- diamond cubic Si (space group Fd-3m), interstitial Ca, charge 0, spin 1, about C3v symmetry, nucleus: Si with 4 Si at 2.34 to 2.49 Å and 1 Ca at 2.82 Å, 2.82 Å from the atom with the most spin, mean of 3 alike: DD-PBE0 on HSE06 geometries (remark: probably depends on the cell's size; the isotropic part lacks core polarization) isotropic ²⁹Si hyperfine coupling a 2.10 MHz, axial ²⁹Si hyperfine coupling b (A∥ = a + 2b) -0.86 MHz
- 4H-SiC (space group P6₃mc, No. 186), boron-on-carbon substitution adjacent to a vanadium-on-silicon substitution, 4H polytype, charge -1, spin 1/2, on the quasi-cubic site of C and the quasi-cubic site of Si, about Cs symmetry, nucleus: Si with 4 C at 1.86 to 1.90 Å, 3.0 Å from the atom with the most spin, mean of 2 alike: r2SCAN on HSE06 geometries (remark: a mean over unlike nuclei or directions; sensitive to the k-mesh; the isotropic part lacks core polarization) isotropic ²⁹Si hyperfine coupling a -33.2 MHz, axial ²⁹Si hyperfine coupling b (A∥ = a + 2b) -1.12 MHz
- β-Si₃N₄, niobium-on-silicon substitution, charge 0, spin 1/2, about Cs symmetry, nucleus: Si with 4 N at 1.69 to 1.77 Å, 2.97 Å from the atom with the most spin: PBEsol on HSE06 geometries (remark: the isotropic part lacks core polarization) isotropic ²⁹Si hyperfine coupling a -47.0 MHz, axial ²⁹Si hyperfine coupling b (A∥ = a + 2b) -1.32 MHz